Calculated properties

crystal & space group & system & method & remark & result \\
\hline
monoclinic ZrO2 & P2_1/c, #14 & interstitial F atom (F_i), total spin moment of 2 μB in the +1 charge state and 1 μB in the 0 charge state, with a metastable structure in the 0 charge state & DFT (r2SCAN) & the same atoms are lower as another defect & mass-weighted displacement ΔQ between the charge states (+1/0) 2.69 amu^½ Å; largest displacement of an atom between the charge states (+1/0) 0.35 Å \\
β-Si3N4 & - & Rh substituting for Si (Rh_Si), net spin moment: 0 μB for charge +1, 1 μB for charge 0 & HISS & - & mass-weighted displacement ΔQ between the charge states (+1/0) 1.56 amu^½ Å; largest displacement of an atom between the charge states (+1/0) 0.12 Å \\
Si & - & Ag-H pair (Ag_Si–H_i), net spin moment: 2 μB for charge 0, 1 μB for charge -1 & DD-r²SCAN & the spin is unsure & mass-weighted displacement ΔQ between the charge states (0/-1) 2.36 amu^½ Å; largest displacement of an atom between the charge states (0/-1) 0.22 Å \\
AlN & - & N antisite on the Al site (N_Al), total spin moment of 0 μB in the 0 charge state and 1 μB in the -1 charge state, with a metastable structure in the 0 charge state & DFT (r2SCAN) & - & mass-weighted displacement ΔQ between the charge states (0/-1) 2.17 amu^½ Å; largest displacement of an atom between the charge states (0/-1) 0.40 Å \\
monoclinic HfO2 & P2_1/c, #14 & interstitial Ti atom (Ti_i), net spin moment: 0 μB for charge +2, 1 μB for charge +1 & DD-r²SCAN & the spin is unsure; a lower electronic state was found & mass-weighted displacement ΔQ between the charge states (+2/+1) 1.87 amu^½ Å; largest displacement of an atom between the charge states (+2/+1) 0.14 Å \\
α-quartz SiO2 & P3221 & As on Si's site next to interstitial H, net spin 1 μB at charge +1 and 0 μB at charge 0, in a metastable form at charge 0 & HISS & one charge is never the lowest (negative U) & mass-weighted displacement ΔQ between the charge states (+1/0) 4.94 amu^½ Å; largest displacement of an atom between the charge states (+1/0) 0.48 Å \\
V_O defect in the interface region of a-SiO2 on a-InGaZnO4, interface model 2 & - & 2-coordinated site (all Si) in amorphous SiO2, 5.7 Å away from interface 1 & hybrid DFT (HSE06) & one site in one model; one charge is only metastable; this method missed its lab check; includes rebonding & mass-weighted displacement ΔQ between the charge states (+2/+1) 21.4 amu^½ Å \\
alpha-Al2O3 & R-3c & interstitial C, net spin 1 μB at charge +1 and 0 μB at charge 0, in a metastable form at charge +1 & hybrid DFT (HSE06) & one charge is never the lowest (negative U) & mass-weighted displacement ΔQ between the charge states (+1/0) 1.30 amu^½ Å; largest displacement of an atom between the charge states (+1/0) 0.10 Å \\
wurtzite GaN & P63mc & Si on N's site, net spin 0 μB at charge +3 and 1 μB at charge +2 & DD-r²SCAN & it has rearranged away from the named sites; one charge is never the lowest (negative U); the same atoms are lower as another defect & mass-weighted displacement ΔQ between the charge states (+3/+2) 2.82 amu^½ Å; largest displacement of an atom between the charge states (+3/+2) 0.19 Å \\
monoclinic Ga2O3 & - & Cr substituting for Ga (Cr_Ga), Ga sublattice position coordinated by 4 O atoms, mean separation 1.84 Å, total spin magnetization 1 μB (charge state +2), 2 μB (charge state +1), metastable state of the +1 defect & HISS & - & mass-weighted displacement ΔQ between the charge states (+2/+1) 1.96 amu^½ Å; largest displacement of an atom between the charge states (+2/+1) 0.12 Å \\
diamond (C) & - & Be on a lattice site (Be_C), net spin moment: 3 μB for charge +1, 2 μB for charge 0 & HISS & the spin is unsure & mass-weighted displacement ΔQ between the charge states (+1/0) 0.46 amu^½ Å; largest displacement of an atom between the charge states (+1/0) 0.09 Å \\
4H-SiC & P63mc & Al on Si's site, on the hexagonal site of Si, net spin 1 μB at charge 0 and 0 μB at charge -1 & HISS & - & mass-weighted displacement ΔQ between the charge states (0/-1) 0.88 amu^½ Å; largest displacement of an atom between the charge states (0/-1) 0.09 Å \\
InGaZnO4 & P2/m & W on Ga's site, with its cations ordered, net spin 0 μB at charge +3 and 1 μB at charge +2 & HISS & - & mass-weighted displacement ΔQ between the charge states (+3/+2) 2.42 amu^½ Å; largest displacement of an atom between the charge states (+3/+2) 0.08 Å \\
zinc blende SiGe & - & Fe substituting for Si (Fe_Si), alloy with ordered site occupancy, spin-only moment 5 μ_B at charge state -1, 4 μ_B at charge state -2 & DD-r²SCAN & - & mass-weighted displacement ΔQ between the charge states (-1/-2) 0.81 amu^½ Å; largest displacement of an atom between the charge states (-1/-2) 0.03 Å \\
an O vacancy near the interface of SiO2 on Si0.75Ge0.25(001) strained to Si & - & 4.5 Å into the amorphous SiO2 from interface 2, at a site bonded to 2 Si & hybrid DFT (HSE06) & one site in one model; one charge is only metastable; this method missed its lab check; includes rebonding & mass-weighted displacement ΔQ between the charge states (+1/0) 14.5 amu^½ Å \\
Zn on Hf's site near the interface of amorphous HfO2 on amorphous InGaZn4O7 & - & 1.0 Å into the amorphous HfO2 from interface 1, at a site bonded to 5 O & hybrid DFT (HSE06) & one site in one model; this method missed its lab check; includes rebonding & mass-weighted displacement ΔQ between the charge states (+2/0) 15.1 amu^½ Å \\
near-interfacial nitrogen vacancy in the Si4O5N2/Si(001) system & - & 3-coordinated site (all Si) in amorphous Si4O5N2, 1.7 Å away from interface 1 & hybrid DFT (HSE06) & one site in one model; one charge is only metastable; a lower state of another sort isn't counted; this method missed its lab check; includes rebonding & mass-weighted displacement ΔQ between the charge states (+1/0) 7.5 amu^½ Å \\
Ge & - & Pt on a lattice site (Pt_Ge), net spin moment: 1 μB for charge -1, 0 μB for charge -2 & DFT (r2SCAN) & the spin is unsure; one charge would lose its carrier to a band & mass-weighted displacement ΔQ between the charge states (-1/-2) 1.99 amu^½ Å; largest displacement of an atom between the charge states (-1/-2) 0.07 Å \\
an N vacancy near the interface of Si3N4 on Si(001) & - & 3.3 Å into the amorphous Si3N4 from interface 2, at a site bonded to 3 Si & hybrid DFT (HSE06) & one site in one model; this method missed its lab check; includes rebonding & mass-weighted displacement ΔQ between the charge states (0/-1) 7.1 amu^½ Å \\
missing O atom near the interface of amorphous ZrO2 with amorphous Al2O3 & - & 3-coordinated site (all Al) in amorphous Al2O3, 3.1 Å away from interface 2 & hybrid DFT (HSE06) & one site in one model; the defect moves or rebonds away from this site; not converged with the cell's size; a lower structure may be missing; this method missed its lab check; includes rebonding & mass-weighted displacement ΔQ between the charge states (+2/0) 13.5 amu^½ Å \\
interstitial H near the interface of HfO2/SiO2 on Si(110) & - & 2.7 Å into the amorphous SiO2 from interface 4, the lower (110) face of Si against SiO2, bonded to 1 O at charge +1, bonded to 1 H at charge -1 & hybrid DFT (HSE06) & one site in one model; the defect moves or rebonds away from this site; its depth differs with its charge; this method missed its lab check; includes rebonding & mass-weighted displacement ΔQ between the charge states (+1/-1) 5.7 amu^½ Å \\
InP & - & Au substituting for In (Au_In), net spin moment: 1 μB for charge -1, 0 μB for charge -2 & DFT (r2SCAN) & - & mass-weighted displacement ΔQ between the charge states (-1/-2) 2.45 amu^½ Å; largest displacement of an atom between the charge states (-1/-2) 0.07 Å \\
hafnon (HfSiO4) & - & P substituting for Si (P_Si), net spin moment: 0 μB for charge +1, 1 μB for charge 0 & HISS & one charge is never the lowest (negative U) & mass-weighted displacement ΔQ between the charge states (+1/0) 3.56 amu^½ Å; largest displacement of an atom between the charge states (+1/0) 0.38 Å \\
missing O atom near the SiO2-on-Si3N4 interface & - & 2-coordinated site (all Si) in amorphous SiO2, 4.1 Å away from interface 2 & hybrid DFT (HSE06) & one site in one model; not converged with the cell's size; this method missed its lab check; includes rebonding & mass-weighted displacement ΔQ between the charge states (+2/+1) 7.9 amu^½ Å \\